gas-phase ion-pair formation e⁻ + FeCp → Fe⁺ + Cp⁻ + e⁻ by PBE0-D3(BJ)//ωB97X-D3(BJ) (remark: not checked against measurements; a ground state's spin is unsure) → thermochemical threshold energy at 0 K 8.61 eV
clean Co(0001) surface, C atom (in CH3; bonded to 3 H, and to 3 Co of the surface) of reacted AlMe2Cl (split into CH3Al (on Co), CH3 (on Co) and Cl (on Co)), adsorbed at an areal density of 1.19/nm² by r2SCAN ΔSCF on r2SCAN+rVV10 geometries (remark: its lab check passed, but had no case like this; other products may be lower) → core-level C 1s binding energy (from the Fermi level, calibrated to one measured line) 283.78 eV
bare Rh(111), C atom (bonded to 3 H and O) of intact adsorbed SiMe3(OMe), coverage 1.01 per nm² by RPBE ΔSCF on r2SCAN+rVV10 geometries (remark: its lab check passed, but had no case like this) → core-level C 1s binding energy (from the Fermi level, calibrated to one measured line) 285.89 eV
La-doped wurtzite Al0.83Sc0.17N with La on 2.08% of cation sites, zero external stress, random alloy modelled by one Al39Sc8LaN48 SQS by DFT (PBEsol) (remark: the same calculation in r2SCAN+rVV10 missed its lab check) → optical permittivity perpendicular to c 5.15, optical permittivity along c 5.36
amorphous HfO2 on amorphous SiO2, added Ti atom (bonded to 6 O at 1.78 to 2.27 Å; 0.4 Å into the amorphous HfO2 from the interface) at Ti on Hf's site (charge 0; 0.4 Å into the amorphous HfO2 from the interface) in a stack by HSE06 ΔSCF (remark: atoms' shifts narrowly missed their lab check; one small model of the interface) → core-level Ti 2p3/2 binding energy (from the valence band maximum of amorphous HfO2, calibrated to one measured line) 456.22 eV
α-alumina (space group R-3c, #167), O_i center, charge +2, spin 1, about C1 symmetry, nucleus: O with 1 O at 1.33 Å and 1 Al at 1.87 Å, part of the defect and with the most spin by hybrid DFT (HSE06) (remark: a lower, rearranged state exists; the ground state is unsure) → principal ¹⁷O hyperfine value (smallest in size) 8.66 MHz, principal ¹⁷O hyperfine value (middle in size) -53.1 MHz, principal ¹⁷O hyperfine value (largest in size) -132 MHz, core-polarization part of the isotropic ¹⁷O hyperfine coupling 56.7 MHz
C2H4* → CH2CH* + H* on the Mo/Si-terminated (110) surface of tetragonal MoSi2 by optB88-vdW//rev-vdW-DF2 (remark: not checked against measurements) → reaction energy (each species adsorbed separately) 0.16 eV
the reaction SiH4* → SiH3* + H* on Mo(110) precovered with 8.0 O per nm², 1.12 nm² cell by r2SCAN+rVV10//rev-vdW-DF2 (remark: the same calculation in rev-vdW-DF2 missed its lab check on clean surfaces' barriers; the layer rearranges into a higher form than its reference, and a lower one may exist; the clean surface's value is doubtful; the top lies below the separated reactants or products) → energy of the transition state less that on the clean surface, both relative to the gas 0.51 eV
wurtzite AlN with 8.33% Mg and 8.33% Zr on the cation sublattice, film orientation (0001), +1% biaxial strain, Al40Mg4Zr4N48 simulation cell, one quasi-random structure by DFT (PBEsol) (remark: the same calculation in HSE06 missed its lab check) → computed band gap (counting any defect levels) 2.5 eV
a-In-Ga-O (cation ratio In:Ga = 1:5), O atom (of a hydroxyl; neighbours Ga at 1.94 Å (which has 5 O), Ga at 2.16 Å (5 O); H at 0.978 Å; 0.98 Å from the defect) at interstitial H (charge -1; as a hydroxyl; nearest metals Ga at 2.6 Å, Ga at 2.6 Å, Ga at 2.7 Å, Ga at 2.8 Å and Ga at 2.8 Å) by DFT (r2SCAN) (remark: not checked against measurements; a learned potential made the glass; metals trap two of the electrons, and in HSE06 such forms are almost never as stable as charge +1; includes a lasting rearrangement of the glass; without the cell's charged background, about 0.2 eV higher per unit of positive charge; with the core hole its sign may differ) → initial-state O 1s binding-energy shift (relative to its element's mean in the defect-free film) -0.11 eV, initial-state O 1s binding-energy shift (relative to the same atom without the defect) -0.12 eV
H loss from cyclo[CH(O)CHCHCHCH]* to the surface, giving cyclo[CCHCH(O)CHCH]* + H*, on W(110) by optB88-vdW//rev-vdW-DF2 (remark: the same calculation in rev-vdW-DF2 missed its lab check) → activation barrier from the adsorbed reactant 0.86 eV
4H-SiC (space group P63mc), F on C's site next to P on Si's site, 4H polytype, charge +2, on the C site with 4 Si at 1.89 Å and the Si site with 4 C at 1.89 to 1.90 Å, atom: P with 3 C at 1.83 to 1.87 Å, part of the defect by PBEsol ΔSCF on r2SCAN geometries (remark: such values missed their lab check, which had only other elements) → core-level P 2p binding-energy shift (relative to P on Si's site at charge +1) -1.33 eV